Simulation summary

C2 Ca1 F6 O6 S2 [R-3], biaxial ε∥ = -2.4%, (0001) plane; rev-vdW-DF2; electron band mass 0.97 mₑ
BaAuAg [C2/m], -1.5% uniaxial strain along [100]; r2SCAN meta-GGA; D(E) averaged from about 0.2 eV below to about 0.2 eV above EF 0.373 states/eV per atom; strain energy 0.998 meV per atom; σ_uniaxial (tensile > 0) -0.755 GPa
La-Li-Ga compound LaLiGa [P6_3/mmc]; PET-OMAD-S (machine-learned potential); V/N 22.2 Å³ per atom
NaBeBi [P4/nmm]; DFT (PBEsol) (remark: doubtful: two programs disagree under PBEsol); electron band mass 0.34 mₑ
Ba1 O2 Pb1 S2 Zn2 [P3m1]; vdW-DF3-opt2; electron band mass 0.27 mₑ
Ag4 Be2 Ge1 S8 Si1 [Amm2]; PET-MAD-S 1.6 (machine-learned potential); polycrystalline shear modulus in the Voigt-Reuss-Hill approximation 27.19 GPa; VRH Young's modulus 71.89 GPa; VRH Poisson's ratio 0.322; longitudinal wave velocity of the polycrystalline aggregate 4.901 km/s; transverse wave speed cT in a polycrystalline solid 2.511 km/s; Debye temperature from elastic constants 311.6 K
gold gallium tin selenide (AuGaSnSe4) [I-4]; vdW-DF; electron band mass 0.11 mₑ
BaSrLa2N2O2 [R3m], R3m order with 20% unlike pairs; DFT (PBEsol); energy per atom referenced to the R3m-ordered phase with 40% unlike pairs 1.013 meV per atom
strontium lanthanum nitride (Sr5LaN4) [C2/m]; OFR2; calculated band gap Eg 0.00 eV
2H-copper(I) gallium oxide [P6_3/mmc]; DFT (PBEsol) (remark: doubtful); harmonic average of the effective mass of holes over crystal directions 3.374 mₑ
rubidium mercury thallium chloride (RbHgTlCl6) [P312]; BLYP; bulk modulus K 13 GPa
LaCeCu2Si2 [P-6m2]; DFT-LDA; V/N 19.3 Å³ per atom
strontium platinum cobalt silicide (Sr2PtCoSi2) [P-4m2]; optB88-vdW (remark: doubtful: it relaxed to a cell whose proportions differ from the given one's by over 8%; without LO-TO splitting); highest optical phonon frequency at Γ 353 1/cm
C2 Hf3 S2 Zr1 [P-6m2], ordered, space group P-6m2, 20% unlike pairs; DFT (PBEsol); formation energy per atom -1.47 eV/atom
Nb1 Re3 Se6 Te2 [P3m1]; r2SCAN+D3(BJ); V/N 22.2 Å³ per atom
potassium thallium iodide (KTlI2) [R-3m]; r2SCAN meta-GGA; calculated Eg (direct) 3.463 eV
In2Ga2Al3As7 [R3m]; DFT (PBEsol); formation energy per atom -0.31 eV/atom
Mo-Ru-Ni compound Mo5Ru3Ni2 [Cm], external pressure of 10 GPa; DFT (PBEsol); V/N 13.3 Å³ per atom
cadmium copper oxide (CdCu7O8) [P3m1], biaxial ε∥ = -1.5%, (0001) plane; DFT-LDA; D(E) averaged from about 0.4 eV below to about 0.4 eV above EF 0.978 states/eV per atom
Y2AuMg [Fm-3m], +1% biaxial strain in the (111) plane; HSE06 hybrid DFT; calculated band gap Eg 0.00 eV
SrYLuF8 [C2/c]; PET-MAD-S 1.6 (machine-learned potential); formation energy per atom -4.42 eV/atom
Ni-Ag-Ru compound NiAgRu6 [P2/m]; r2SCAN meta-GGA; D(E) averaged from about 0.2 eV below to about 0.2 eV above EF 0.939 states/eV per atom; polycrystalline shear modulus in the Voigt-Reuss-Hill approximation 138.4 GPa; VRH Young's modulus 353.6 GPa; VRH Poisson's ratio 0.278; longitudinal wave velocity of the polycrystalline aggregate 6.188 km/s; transverse wave speed cT in a polycrystalline solid 3.432 km/s
W-Rh compound WRh3 [Pm-3m]; PET-MAD-S 1.6 (machine-learned potential) (remark: without LO-TO splitting); highest optical phonon frequency at Γ 215 1/cm
Au-Zn compound AuZn2 [Immm]; r2SCAN meta-GGA; D(E) averaged from about 0.2 eV below to about 0.2 eV above EF 0.248 states/eV per atom; average electron speed at the Fermi level 12.58 10⁵ m/s